Computed values

1. Al₃BC₃ (#194): PBE crystal density 2.62 g/cm3, decomposition energy ΔE_d (compound minus competing phases) 5 meV/atom, cohesive energy 5.82 eV per atom [observed: Al3BC3 (phase not stated): density = 2.58 g/cm³ (ceramic)]
2. CsAuBrCl₂ (#44): r2SCAN+rVV10 crystal density 5.25 g/cm3, cohesive energy 2.96 eV per atom
3. EuWON2 (P4/mmm): r2SCAN crystal density 10.16 g/cm3, cohesive energy 6.08 eV per atom, D(E_F) 0.62 per eV per atom
4. HgPt2I6 (P21/c): r2SCAN+rVV10 crystal density 6.76 g/cm3, cohesive energy 2.59 eV per atom
5. Zr₃Fe₃Ga₂Si (#189), no spin: PBE crystal density 7.28 g/cm3, cohesive energy 5.28 eV per atom, D(E_F) 0.73 per eV per atom
6. Na₃NbO₄ (#13): PBE crystal density 3.74 g/cm3, decomposition energy ΔE_d (compound minus competing phases) 9 meV/atom, cohesive energy 5.05 eV per atom [observed: Na3NbO4 (monoclinic, C2/m): density = 3.84 g/cm³]
7. KCu₂VS₄ (#40): r2SCAN crystal density 3.24 g/cm3, decomposition energy ΔE_d (compound minus competing phases) -4 meV/atom, cohesive energy 4.11 eV per atom
8. Ti₃Ge (#223): PBE crystal density 5.57 g/cm3, decomposition energy ΔE_d (compound minus competing phases) 52 meV/atom, cohesive energy 5.31 eV per atom, D(E_F) 1.65 per eV per atom
9. TlSbTeSe (P21/m): r2SCAN+rVV10 crystal density 7.28 g/cm3, decomposition energy ΔE_d (compound minus competing phases) 29 meV/atom, cohesive energy 2.88 eV per atom
10. KClF₂ (#123): r2SCAN crystal density 2.37 g/cm3, decomposition energy ΔE_d (compound minus competing phases) 39 meV/atom, cohesive energy 2.75 eV per atom
11. VS (#186): PBE crystal density 5.10 g/cm3, decomposition energy ΔE_d (compound minus competing phases) 74 meV/atom, cohesive energy 5.12 eV per atom, D(E_F) 0.82 per eV per atom [observed: VS (phase not stated): density = 4.89 g/cm³]
12. BeB2O4 (R-3): r2SCAN crystal density 3.16 g/cm3, decomposition energy ΔE_d (compound minus competing phases) -25 meV/atom, cohesive energy 6.64 eV per atom
13. KAgF₄ (#140): r2SCAN+rVV10 crystal density 3.88 g/cm3, decomposition energy ΔE_d (compound minus competing phases) -78 meV/atom, cohesive energy 3.22 eV per atom [observed: density = 3.81 g/cm³ (KBrF4 type, powder, X-ray density)]
14. FeAlF6 (Fm-3m): r2SCAN+U crystal density 3.15 g/cm3
15. NaCu₃Fe₄O₁₂ (#204): r2SCAN crystal density 5.67 g/cm3, decomposition energy ΔE_d (compound minus competing phases) -10 meV/atom, cohesive energy 4.53 eV per atom, D(E_F) 0.19 per eV per atom
16. ScCuZnP₂ (#156): r2SCAN crystal density 4.82 g/cm3, cohesive energy 4.06 eV per atom, D(E_F) 0.01 per eV per atom
17. Be₃Cl₂F₄ (#15): r2SCAN crystal density 2.18 g/cm3, decomposition energy ΔE_d (compound minus competing phases) 9 meV/atom, cohesive energy 4.82 eV per atom
18. Ca2ZnGe3 (P6/mmm): r2SCAN crystal density 4.55 g/cm3, decomposition energy ΔE_d (compound minus competing phases) 72 meV/atom, cohesive energy 3.40 eV per atom, D(E_F) 0.34 per eV per atom
19. MnPO₄ (#15): r2SCAN+U+rVV10 crystal density 3.84 g/cm3 [observed: MnPO4 (purpurite, Pnma): density = 3.4 g/cm³]
20. Li₄MgRhO₆ (#5): r2SCAN crystal density 3.93 g/cm3, decomposition energy ΔE_d (compound minus competing phases) 5 meV/atom, cohesive energy 4.36 eV per atom
21. MgPoF₆ (#148): r2SCAN crystal density 4.87 g/cm3, decomposition energy ΔE_d (compound minus competing phases) 29 meV/atom, cohesive energy 4.02 eV per atom
22. PbSnSeS (#26): r2SCAN+rVV10 crystal density 6.85 g/cm3, decomposition energy ΔE_d (compound minus competing phases) 15 meV/atom, cohesive energy 3.67 eV per atom
23. SrTiO₃ (#108): r2SCAN crystal density 5.10 g/cm3, decomposition energy ΔE_d (compound minus competing phases) -47 meV/atom, cohesive energy 6.45 eV per atom [observed: SrTiO3 (Pm-3m): density = 5.13 g/cm³ (specific gravity)]
24. Ru₂TiSb (#139): PBE crystal density 9.82 g/cm3, decomposition energy ΔE_d (compound minus competing phases) 83 meV/atom, cohesive energy 5.75 eV per atom, D(E_F) 0.69 per eV per atom
25. Cs3V2Br9 (P63/mmc): r2SCAN+U crystal density 4.19 g/cm3, decomposition energy ΔE_d (compound minus competing phases) -48 meV/atom
26. KMnTe₂ (#119): r2SCAN+rVV10 crystal density 4.43 g/cm3, cohesive energy 3.07 eV per atom, D(E_F) 0.374 per eV per atom
27. LiLuTe₂ (#164): r2SCAN+rVV10 crystal density 6.62 g/cm3, decomposition energy ΔE_d (compound minus competing phases) -47 meV/atom
28. NaIrIn₄ (#67), no spin: r2SCAN crystal density 7.82 g/cm3, cohesive energy 3.10 eV per atom, D(E_F) 0.395 per eV per atom
29. RbOH·H₂O (#36): r2SCAN crystal density 2.91 g/cm3, cohesive energy 3.53 eV per atom
30. KAsTeO₆ (#149): r2SCAN+rVV10 crystal density 4.34 g/cm3, decomposition energy ΔE_d (compound minus competing phases) -60 meV/atom, cohesive energy 4.08 eV per atom
31. TeBr₂Cl₂ (#121): r2SCAN+rVV10 crystal density 3.77 g/cm3, decomposition energy ΔE_d (compound minus competing phases) 6 meV/atom, cohesive energy 2.21 eV per atom
32. V₂Os (#139): PBE crystal density 11.95 g/cm3, decomposition energy ΔE_d (compound minus competing phases) -32 meV/atom, cohesive energy 6.74 eV per atom, D(E_F) 0.66 per eV per atom